{"compound": "α-AlH3", "system": "at 5 GPa", "method": "PBE", "hole mass (harmonic mean over directions) [m_e]": 1.403}
{"compound": "beta-SiC", "system": "+0.8% uniaxial strain along [110]", "method": "GFN1-xTB (tight binding)", "hole mass (harmonic mean over directions) [m_e]": 0.724, "energy relative to the unstrained cell [meV/atom]": 0.782, "uniaxial stress, positive in tension [GPa]": 2.786, "observed": "unstrained SiC (3C, F-43m): hole mass 0.45 m_e"}
{"compound": "tetragonal TiSi3C4", "space_group": "P-4m2", "system": "-1% biaxial strain in the (001) plane", "method": "LDA", "hole mass (harmonic mean over directions) [m_e]": 0.647}
{"compound": "trigonal AgScSe2", "space_group": "P-3m1", "system": "+1.5% biaxial strain in the (0001) plane", "method": "rev-vdW-DF2", "hole mass (harmonic mean over directions) [m_e]": 0.266, "energy relative to the unstrained cell [meV/atom]": 3.297, "mean in-plane stress, positive in tension [GPa]": 1.595}